Calculations on AgCuCdGeSe₄ (space group I-4) with SOGGA yield a formation enthalpy of -0.3 eV/atom. With DFT (r2SCAN), we obtain for Ca₂MgTeS₂ (space group C2/c) an electron effective mass of 0.44 m₀. Calculations on RbMoSeO₆ (space group P312) (+3% strain along [11-20], no Poisson relaxation) with DFT (r2SCAN) (remark: doubtful) yield a shortest center-to-vertex distance in the Se coordination polyhedron of 1.834 Å and a d_max from Se to its first coordination shell of 1.944 Å. With HSEsol+SOC, we obtain for the Zr-Ni compound Zr₅Ni₃ (space group P4/mmm) a N(E) within ~0.2 eV of EF of 0.713 states/eV per atom. With r²SCAN+D3(BJ), we obtain for Mg₆TiO₈ (magnesium titanium oxide) (space group Fm-3m) (remark: without LO-TO splitting) a highest Γ-point phonon frequency of 676 cm-1. With DFT (r2SCAN), we obtain for K2SiF2Cl4 (space group C2/m) a largest normal-mode wavenumber at the simulation cell's Brillouin-zone center of 841.8 cm-1. With DFT (r2SCAN), we obtain for MgCd₃S₃Te (space group Pmn2₁) a formation enthalpy of -0.9 eV/atom. With DFT (PBEsol), we obtain for vanadium monohydride (space group Cccm) (remark: without LO-TO splitting) a highest Γ-point phonon frequency of 1638 cm-1. With DFT (LDA), we obtain for L12 PtPd₃ (-3% equibiaxial strain in (001)) (remark: without LO-TO splitting) a highest Γ-point phonon frequency of 248 cm-1. With DFT (r2SCAN), we obtain for NaHClBr (space group Cm) (remark: without LO-TO splitting) a highest Γ-point phonon frequency of 1338 cm-1. With PET-OMat-S (machine-learned potential), we obtain for Ta2VC3 (space group P4/mmm) a GH of 186.5 GPa, an E_VRH of 465.2 GPa, a C11 of 549.9 GPa, a C12 of 227.9 GPa, a C13 of 147.8 GPa and a C33 of 613.1 GPa. Calculations on Mg₅S₄Te (space group I-4m2) with DFT (r2SCAN) yield an orientationally averaged effective hole mass (harmonic average) of 0.631 m₀, a GH of 18.73 GPa, an E_VRH of 50.37 GPa, a C11 of 87.80 GPa and a C12 of 30.59 GPa.